[r2SCAN on HSE06 geometries] BN [No. 216], vacancy–Mg defect pair (v(B)–Mg(B)), charge -1, spin 1/2, about C1 symmetry, nucleus: B with 4 N at 1.53 to 1.58 Å, 1.53 Å from the atom with the most spin (remark: the ground state is unsure; in a test radical the isotropic part was over 25% off the all-electron value): a_iso(¹¹B) = -18.2 MHz, axial part b of the boron-11 hyperfine tensor (where A∥ = a + 2b) = 2.64 MHz